DFT results

[r2SCAN] Zn2Si2SbP3 in C2, (210) surface: surface energy = 0.84 J/m²
[r2SCAN+rVV10] Sn4TeSe3 in Pm: atomic volume = 28.6 Å³ per atom
[r2SCAN+rVV10] Y₂Zr₂O₇ pyrochlore: bulk elastic modulus = 181 GPa
[r2SCAN+rVV10] NaHgI₃ in No. 15: ΔEf = -0.76 eV per atom
[LDA] Zr₂PdSb₃ in No. 115: atomic volume = 21.3 Å³ per atom
[r2SCAN] Gd₁₂BiTa₃O₂₈ in No. 12: atomic volume = 13.8 Å³ per atom
[HSE06] Ca₇ZnV₈O₁₆ in No. 12: calculated density = 4.62 g cm⁻³, formation energy ΔEcp relative to the most competing phases = 70 meV atom⁻¹
[RPBE] Pd₃Te₈(101̄1) slab in No. 148, slab: large: ΔE_COOH* (RPBE) = 0.21 eV
[PBEsol] SrMg₂Ag₄ in No. 139: net magnetic moment μ = 0.00 μB per atom
[r2SCAN] Pd₂AgAu in No. 160: calculated density = 13.35 g cm⁻³, formation energy ΔEcp relative to the most competing phases = 55 meV atom⁻¹, E_coh = 3.67 eV per atom, DOS at EF = 0.70 per eV per atom
[r2SCAN] VSbO₄(001) slab in No. 52: surface energy = 0.41 J/m²
[r2SCAN] Sc₄CS₂ in No. 65: modulus of rigidity = 65 GPa, Young's modulus of elasticity = 158 GPa
[r2SCAN] La3Ir2 in R-3, (11-20) surface: work function φ = 2.53 eV
[r2SCAN+rVV10] BeP₂ in No. 15: atomic volume = 15.7 Å³ per atom
[r2SCAN+rVV10] MgMnN₂ in No. 166: net magnetic moment μ = 0.00 μB per atom
[r2SCAN] InNbO₃(331) slab in No. 227 (remark: perhaps lowered by a distortion): surface energy = 0.73 J/m²
[r2SCAN+rVV10] Na₄SiSe₄ in No. 62: modulus of rigidity = 12 GPa, Young's modulus of elasticity = 31 GPa
[HSE06] Rb₃LaSb₂O₆ in No. 164: theoretical bandgap energy = 4.03 eV
[r2SCAN] SrRu2O8 in R-3: highest magnetic moment on any atom = 0.40 μB, μ_0M_s = 0.13 T, absolute value of the spin polarization at EF = 100 %, energy of the lowest non-ferromagnetic order relative to the ferromagnetic state = 10 meV per magnetic atom
[PBEsol against the same mixture relaxed again] Fe₂CuGe₂ in No. 51, compare: mixture: formation energy with respect to competing phases (PBEsol) = -97 meV atom⁻¹
[HSE06] Sc₂Zr₅O₁₃ in No. 146: net magnetic moment μ = 0.00 μB per atom
[r2SCAN+rVV10] Tm₁₀S₁₉ in No. 86 (remark: 4f moments left out): net magnetic moment μ = 0.00 μB per atom
[PBEsol] Sc₅Pb₃ in No. 193: bulk elastic modulus = 74 GPa
[r2SCAN+U] RaCd₂V₂O₈ in No. 142: calculated density = 5.91 g cm⁻³, formation energy ΔEcp relative to the most competing phases = -20 meV atom⁻¹